HSE06 at r2SCAN's lattice gives Si on Hf's site next to Si on Hf's site in HfO2 in Pca21 (charge -2, C1 symmetry, local vibrational mode: the 3rd highest of 7) (remark: its lab check passed, but had no case like this) a harmonic vibrational frequency of 892 1/cm.